Calculated properties

With LAK ΔSCF on r²SCAN geometries, we obtain for a Ga atom (with a share of the trapped electrons; neighbours O at 1.88, 1.91 and 1.93 Å; nearest metal In at 2.66 Å; 1.38 Å from the defect) at an O vacancy (charge 0; the missing O was bonded to 1 In and 2 Ga; nearest metals Ga at 1.4 Å, In at 2.0 Å, Ga at 2.7 Å, Ga at 2.9 Å and Ga at 3.3 Å) in amorphous In-Ga-O with In:Ga = 1:5 (remark: not checked against measurements; a learned potential made the glass) a Ga 2p core-level binding energy shift relative to the Ga average in the defect-free film of -0.52 eV. Calculations on an O vacancy near the a-HfO2/monolayer-WS2 interface (d_int = 1.1 Å (in a-HfO2, from interface #1)) with HISS (remark: one site in one model; one charge is only metastable; the defect moves or rebonds away from this site; a lower structure may be missing; the same calculation in HSE06 missed its lab check) yield a trap level Et(+2/+1) measured from EV of the WS2 monolayer of 3.65 eV. With r²SCAN+rVV10, we obtain for the band of the bend of OH bonded to Si (the higher in wavenumber of 2 such; 2 modes per cell) at the reacting site after the step O-SiMe3* + Sn(NMe2)4 → O-Sn(NMe2)3* + SiMe3(NMe2) (earlier: SiMe3(NMe2) binds at O-H and loses NMe2 as HNMe2) on α-cristobalite SiO2(101) with 4.9 single silanols per nm² (1.6 nm² cell) (remark: not checked against measurements; the product may have lower forms) an IIR per cell (E ⊥ surface) of 7.9 km/mol. Calculations on a Ga atom (neighbours O at 1.85, 1.85 and 1.89 Å; H at 1.55 Å; nearest metal Ga at 3.00 Å; 1.55 Å from the defect) at interstitial H (charge -1; as H on metal; nearest metals Ga at 1.5 Å, In at 2.7 Å, Ga at 2.8 Å, Ga at 3.5 Å and Ga at 3.6 Å) in amorphous In-Ga-O with In:Ga = 1:2 with r2SCAN (remark: such values missed their lab check; a learned potential made the glass; usually not the lowest form at this charge; includes a lasting rearrangement of the glass; the sign means little, as η is near 1) yield a NQCC C_Q for Ga-71 of -24.1 MHz and a quadrupolar asymmetry parameter ηQ of 0.97. Calculations on a Cd dopant on a Mo site (CdMo) in molybdenum disilicide (MoSi2) [I4/mmm] with RPBE on r²SCAN geometries (remark: not checked against measurements; may not be converged with the cell's size) yield a defect formation energy of dissolved Cd, chemical potentials fixed by bulk Cd and bulk Mo of 4.86 eV. With harmonic transition-state theory on RPBE//rev-vdW-DF2, we obtain for the reaction Ru(PhEt)(chd)* → Ru(cyclo[CH2CHCHCHCHCH])(PhEt)* + H* on Ru(10-15) precovered with 1.2 PhEt per nm² (1.69 nm² cell, PhEt: ethylbenzene, chd: 1,3-cyclohexadiene) (remark: may be too fast, as any rise to the separated fragments isn't counted) a log10 of the probability of reaction per impinging gas molecule at 300 °C, provided the layer does not block it of 0.0. Calculations on an Al dopant on a Hf site next to a Sc dopant on a Hf site (AlHf–ScHf) in HZO (HfZrO4) [Pc] (polar orthorhombic phase, Hf and Zr in alternate (001) planes, charge -1, spin 1/2, about C1 symmetry, nucleus: Sc with 7 O at 2.04 to 2.58 Å, part of the defect, 2.58 Å from the atom with the most spin) with PBEsol on HSE06 geometries (remark: this charge is never the stable one) yield an atomic spin population (Voronoi partitioning) of -0.002 electrons. With r2SCAN, we obtain for a free-standing (110) slab, 2.9 nm thick, of molybdenum (Mo) [Im-3m] (13 atomic layers thick, top surface covered by an ordered fluorine overlayer at 7.1 atoms nm⁻², T = 300 K, current ∥ [1-1-1], from atomic-sphere projections) a ballistic conductance projected onto layer 6 from the top, normalized to the total of 7.5 %, a ballistic conductance projected onto layer 7 from the top, normalized to the total of 7.4 %, a ballistic conductance projected onto layer 8 from the top, normalized to the total of 7.5 %, a ballistic conductance projected onto layer 9 from the top, normalized to the total of 7.2 %, a ballistic conductance projected onto layer 10 from the top, normalized to the total of 7.3 % and a ballistic conductance projected onto layer 11 from the top, normalized to the total of 7.2 %. With RPBE//rev-vdW-DF2, we obtain for CH3OH* → CH3* + OH* on iridium(111) with a preadsorbed acac layer of 1.9 acac per nm² (1.61 nm² cell, acac: acetylacetonate) (remark: the barrier may be too high, as the path starts above the reactants' lowest state; only an estimate, as no saddle converged; the clean surface's cell may differ in width) a TS energy shift, covered minus clean surface, gas-referenced of 0.02 eV. Calculations on a Zn atom (bonded to 4 O at 1.92 to 2.15 Å) in amorphous Ga-Zn-O with Ga:Zn = 1:1 (sample 3, generated by quenching, no defect introduced) with HSE06 on r²SCAN geometries (remark: such values missed their lab check; a learned potential made the glass) yield a ⁶⁷Zn quadrupolar coupling constant C_Q of -24.7 MHz. With LAK on r²SCAN geometries, we obtain for an In atom (bonded to 5 O; 2.61 Å from the defect) at interstitial H (charge +1; as a hydroxyl; nearest metals In at 2.6 Å, In at 2.6 Å, In at 2.6 Å, In at 2.7 Å and In at 2.8 Å) in a-In2O3 (remark: such values missed their lab check, which had only other elements; a learned potential made the glass) a ¹¹⁵In quadrupolar coupling constant C_Q of -142 MHz. With r2SCAN, we obtain for a Ti dopant on a Hf site next to a N interstitial (Ti_Hf–N_i) in m-hafnium oxide (N↑ − N↓ equivalent to 1 μB at q = +2 and 0 μB at q = +1) (remark: a lower electronic state was found; such energies were too low in their lab check) a vertical emission energy for radiative capture of an electron by the defect in charge state +2 of 1.39 eV. With optB88-vdW//rev-vdW-DF2, we obtain for the transfer of one hydrogen atom from HCOOH* to the surface, leaving HCOO*, on Rh(211) initially covered with 1.7 Cp rings/nm² (A = 1.78 nm²) (remark: the same calculation in rev-vdW-DF2 missed its lab check on clean surfaces' barriers; the search may have missed a lower arrangement of the layer) an activation barrier relative to the adsorbed reactant of 0.27 eV and a transition-state energy relative to the separately adsorbed products of 1.21 eV. With PBEsol, we obtain for wurtzite AlN with Mg on 25% of the cation sites and Zr on 25% of the cation sites, with the dopants filling whole columns along c (stress-free, Al24Mg12Zr12N48 cell, uniform polarization reversal through the layered hexagonal structure) (remark: not checked against measurements) a polarization reversal barrier of 40.0 meV per formula unit, an energy of the switched state relative to the initial state, with the dopant sites unchanged of -1.6 meV per formula unit and a Ps along c (ΔP/2) of 89.6 μC/cm². With r²SCAN on PBEsol geometries, we obtain for Ru randomly substituted for Al in ruthenium aluminide (RuAl) [Pm-3m] (24% Al-site defects, equivalent to 11.8 in every 100 lattice sites, spins initialized ferromagnetically) (remark: this functional tends to overestimate metals' moments) an average magnitude of the atomic magnetic moments of 0.14 μB and a maximum absolute atomic magnetic moment of 1.57 μB. Calculations on an In atom (neighbours O at 2.13, 2.16, 2.18, 2.21 and 2.61 Å; H at 1.81 Å; nearest metal In at 3.24 Å; 1.81 Å from the defect) at interstitial H (charge -1; as H on metal; nearest metals In at 1.8 Å, In at 1.9 Å, In at 3.0 Å, In at 3.4 Å and Zn at 3.7 Å) in amorphous In-Zn oxide (In:Zn = 2:1) with HSE06 on r²SCAN geometries (remark: such values missed their lab check, which had only other elements; a learned potential made the glass; usually not the lowest form at this charge; includes a lasting rearrangement of the glass) yield a ¹¹⁵In quadrupolar coupling constant C_Q of 218 MHz and a quadrupolar asymmetry parameter ηQ of 0.84. With PBEsol with a finer k-mesh on r²SCAN+rVV10 geometries, we obtain for a polar Pca2_1 Hf0.5Zr0.5O2(001) slab between the Nb faces of two NbN(111) electrodes shorted together (8 cation planes thick, ordered alloy, rock-salt NbN strained to fit the film, abrupt single-domain model, polarization counted from cubic fluorite, polarized from bottom to top, with one O moved from the film's outermost layer into the electrode at the top interface, one per 79 Å², neutral cell) (remark: the same calculation in r2SCAN+rVV10 missed its lab check; an electrode reconstructed; includes a change in the film far from the defect) an O transfer energy from the film into the electrode of 2.27 eV. Calculations on Co migration by the vacancy mechanism in RhAl [Pm-3m] (on Rh's site, paired with a vacancy of Rh) with PBEsol on r²SCAN geometries yield a Co magnetic moment in the lowest-energy configuration of 0 μB. With r²SCAN+rVV10, we obtain for the reaction Sn(acnac)* + F* + Hacnac(g) → Sn(acnac)2* + HF(g) (acnac = 4-iminopent-2-en-2-olate) at a top Sn atom (originally bonded to 5 O and 1 F) on fluorinated rutile SnO2(110), with 9.3 F per nm² (1.29 nm² cell) (remark: not checked against measurements; a state may be metastable; crowded by its periodic images; sensitive to the slab's thickness) a reaction energy of the ligand uptake step of 0.82 eV. With r2SCAN, we obtain for a single interstitial La atom in a-Ir45Ta55 (relaxed from the largest voids, site-averaged) (remark: this method missed its lab check; a learned potential made the glass; other atoms move most in some hops; some hops end in hardly any well; single hops understate the barrier to diffusion) a lowest single-hop migration barrier of 2.24 eV. Calculations on a Ti dopant on an Al site next to a H interstitial (Ti_Al–H_i) in w-aluminum nitride (charge -1, Cs symmetry, local vibrational mode: the 3rd highest of 3) with r2SCAN yield a harmonic vibrational frequency of 1236 1/cm and a wavenumber ν̃ in the harmonic approximation for ²H on the defect's H site of 914 1/cm. Calculations on the ligand transfer F* + Al(C2H5)3 → C2H5* + AlF(C2H5)2, which hands C2H5 to a top Al atom (originally bonded to 6 F) on sixfold-coordinated site on the α-AlF3 (01-12) surface (cell area 1.92 nm²) with HSE06-D3(BJ)//r²SCAN+rVV10 (remark: not checked against measurements) yield an energy of adsorption before the reaction step (negative if bound) of -1.85 eV, an energy of the adsorbed products relative to the separated reactants, before desorption of -1.26 eV and an energy change of reaction at infinite separation of reactants and products, using the lowest-energy form of the surface found of -0.10 eV. With r²SCAN+rVV10 on r²SCAN geometries, we obtain for an extra Mo atom in amorphous Ta3N5 (charge +2, Fermi level at mid-gap, mean over cells' lowest sites) (remark: not checked against measurements; a learned potential made the glass) an insertion energy relative to bulk Mo of -1.68 eV and an insertion energy relative to an isolated Mo atom of -7.67 eV. With r2SCAN, we obtain for an Al dopant on a Ga site next to a Cd dopant on a Ga site (AlGa–CdGa) in hexagonal gallium nitride (net charge -1 e) a Bader partial charge q on one nitrogen atom lying 1.2 Å from the defect center of -1.79 e, a q_Bader(N) averaged over 2 atoms 2.5 Å from the defect center of -1.81 e, a q_Bader(N) averaged over 2 atoms 2.7 Å from the defect center of -1.59 e, a Bader partial charge q on one gallium atom lying 2.7 Å from the defect center of 1.61 e, a Bader partial charge q on one nitrogen atom lying 3.3 Å from the defect center of -1.80 e and a Bader partial charge q on one gallium atom lying 3.5 Å from the defect center of 1.61 e. Calculations on a Ga atom (with a share of the trapped electrons; neighbours O at 1.82, 1.86 and 1.91 Å; nearest metal In at 2.63 Å; 1.71 Å from the defect) at an O vacancy (charge 0; the missing O was bonded to 2 In and 1 Ga; nearest metals In at 1.5 Å, Ga at 1.7 Å, Zn at 2.5 Å, In at 2.7 Å and Ga at 3.0 Å) in amorphous InGaZnO4 of low density (4.75 g/cm³) with HSE06 on r²SCAN geometries (remark: such values missed their lab check; a learned potential made the glass; includes a lasting rearrangement of the glass; the sign means little, as η is near 1) yield a NQCC C_Q for Ga-71 of 14.1 MHz and a quadrupolar asymmetry parameter ηQ of 0.82. Calculations on a La dopant on a Zr site next to a H interstitial (La_Zr–H_i) in baddeleyite (zirconia) (charge -1, spin 1/2, about C1 symmetry, nucleus: Zr with 7 O at 2.14 to 2.23 Å and 1 H at 2.37 Å, with the most spin) with PBEsol on HSE06 geometries (remark: this charge is never the stable one) yield an atomic spin population (Voronoi partitioning) of 0.290 electrons. With HISS, we obtain for V_O + H near the SiO2/Si(001) interface (d_int = 5.3 Å (in a-SiO2, from interface #1)) (remark: one site in one model; not checked against measurements) an energy released on binding a free H atom, with the defect in charge state +1 both before and after of 5.20 eV, an energy released on binding a free H atom, with the defect in charge state 0 both before and after of 0.89 eV, an E_bind (isolated H atom reference, EF = E_VBM(Si), > 0 if bound) of 2.05 eV, a dissociation energy to release a free H atom with the Fermi level at midgap of Si (positive if bound) of 1.35 eV and a dissociation energy to release a free H atom with the Fermi level at the CBM of Si (positive if bound) of 0.89 eV. Calculations on Ge on Al's site next to Ge on Al's site in α-Al2O3 [R-3c] (charge +1, spin 1/2, about C3 symmetry, nucleus: O with 2 Al at 1.85 to 1.88 Å and 1 Ge at 1.93 Å, 2.25 Å from the atom with the most spin, mean of 3 alike) with PBEsol on HSE06 geometries (remark: this charge is never the stable one; the sign means little, as η is near 1) yield an electric quadrupole interaction constant eQV_zz/h of O-17 of 3.01 MHz. Calculations on a single interstitial Ag atom in a-LaAlO3 (charge state q = +1, arithmetic mean over cells) with RPA on r²SCAN's orbitals (remark: not checked against measurements; a learned potential made the glass; from 1 of 2 cells) yield a r2SCAN-referenced change in the barrier to diffuse 10 Å away from the lowest site of 0.03 eV. Calculations on thermal atomic layer deposition of nickel on Ni(111) from cyclopentadienylnickel nitrosyl, then O3, then H2 (doses: 10 Pa for 2 s then 100 Pa for 10 s then 100 Pa for 10 s, with 5 s purges) with a mean-field microkinetic model on optB88-vdW//rev-vdW-DF2 (worse than guessing on published processes) (remark: this model missed its lab check; the model has no sink for the precursor's carbon, so any that stays limits growth; no growth of Ni, with solid C favoured; that may be false, as this functional puts deposition too far uphill) yield a net Ni deposition per ALD cycle at 100 °C of 0.00 atoms/nm². With LDA on r²SCAN+rVV10 geometries, we obtain for an m-Hf0.5Zr0.5O2 (001) slab in vacuum (P21/c, 6 cation layers) (planes alternating Hf and Zr, 2×1 in-plane supercell, unpassivated, 2 Gd substituting Hf plus 1 O vacancy per 53 Å² surface cell, dopants in the top cation layer at the lower-vacuum-level face of the undoped film) (remark: the same calculation in r2SCAN+rVV10 missed its lab check) a dopant segregation energy relative to the middle of the slab (negative = favorable) of -0.953 eV per Gd. Calculations on the surface reaction Mo(NH3)P(PF3)(ads) → Mo(NH3)P(ads) + PF3(ads) on Mo/N-terminated β-Mo2N(001) with optB88-vdW//rev-vdW-DF2 (remark: the same calculation in rev-vdW-DF2 missed its lab check; only an estimate, as no saddle converged; further bonds break past the saddle; the top lies below the separated reactants or products) yield an activation barrier relative to the adsorbed reactant of 0.17 eV.